DFT results

With GLLB-SC, we obtain for BiCuAsCl (R3m) (at p = 1 GPa) a calculated smallest direct gap of 1.579 eV.